formula; space group; method; result
LuRbO₂; R3̄m; DFT-r2SCAN; "electron effective mass for density of states calculations 1.3 mₑ; conduction-band effective DOS at 300 K 3.6e+19 cm^-3; splitting between the lowest and second-lowest conduction bands 2.62 eV; valence-band hole effective mass 1.9 mₑ; effective hole mass for density of states calculations 3.9 mₑ; VB effective density of states at 300 K 1.9e+20 cm^-3"
RuNiBa₃SbO₉; P3̄m1; r²SCAN+U; "electron effective mass for density of states calculations 8.2 mₑ; conduction-band effective DOS at 300 K 5.9e+20 cm^-3; E(next same-spin CB) − E(lowest CB) 0.07 eV; valence-band hole effective mass 5.6 mₑ; effective hole mass for density of states calculations 5.6 mₑ; VB effective density of states at 300 K 3.3e+20 cm^-3"
Li4Br3Cl; Pmn21; DFT-r2SCAN; "electron effective mass for density of states calculations 0.44 mₑ; conduction-band effective DOS at 300 K 7.3e+18 cm^-3; splitting between the lowest and second-lowest conduction bands 1.55 eV; valence-band hole effective mass 3.4 mₑ; effective hole mass for density of states calculations 4.5 mₑ; VB effective density of states at 300 K 2.4e+20 cm^-3"
NbCs₂SeS₂; C2/m; r²SCAN+rVV10; "electron effective mass for density of states calculations 1.8 mₑ; conduction-band effective DOS at 300 K 6.1e+19 cm^-3; splitting between the lowest and second-lowest conduction bands 0.43 eV; valence-band hole effective mass 3.4 mₑ; effective hole mass for density of states calculations 6.0 mₑ; VB effective density of states at 300 K 3.7e+20 cm^-3"
InNiLiF₆; P4₂nm; r²SCAN+U; "electron effective mass for density of states calculations 0.59 mₑ; conduction-band effective DOS at 300 K 1.1e+19 cm^-3; E(next same-spin CB) − E(lowest CB) 0.69 eV; effective hole mass for density of states calculations 35 mₑ; VB effective density of states at 300 K 5.3e+21 cm^-3; ΔE to next VB (same spin) 0.00 eV"
PdPbLi₂Cl₈; P1̄; r²SCAN+rVV10; "electron effective mass for density of states calculations 1.4 mₑ; conduction-band effective DOS at 300 K 4.3e+19 cm^-3; splitting between the lowest and second-lowest conduction bands 0.63 eV; valence-band hole effective mass 3.2 mₑ; effective hole mass for density of states calculations 5.1 mₑ; VB effective density of states at 300 K 2.9e+20 cm^-3"
SnHfO₄; I4̄m2; DFT-r2SCAN; "electron effective mass for density of states calculations 0.44 mₑ; conduction-band effective DOS at 300 K 7.4e+18 cm^-3; splitting between the lowest and second-lowest conduction bands 1.70 eV; valence-band hole effective mass 3.7 mₑ; effective hole mass for density of states calculations 4.5 mₑ; VB effective density of states at 300 K 2.4e+20 cm^-3"
CaSr₂Cs₃F₉; P3̄m1; DFT-r2SCAN; "electron effective mass for density of states calculations 0.46 mₑ; conduction-band effective DOS at 300 K 7.9e+18 cm^-3; splitting between the lowest and second-lowest conduction bands 1.03 eV; valence-band hole effective mass 9.5 mₑ; effective hole mass for density of states calculations 25 mₑ; VB effective density of states at 300 K 3.2e+21 cm^-3"